Calculated properties

compound	symmetry	method	DOS at the Fermi level [per eV per atom]
Mg3In13	#38	r2SCAN	0.39
YMn6Sn6	#191	r2SCAN	0.63
Ag2SnV3S6	P-62m	r2SCAN	0.57
Y2FeIn	#123	r2SCAN	0.69
Ti2RuRh	#225	r2SCAN	0.83
Sr2AgIn3Ga4	#115	r2SCAN	0.30
VPd2Cu2	#12	r2SCAN	0.39
BaCu4Sb2	#166	r2SCAN	0.34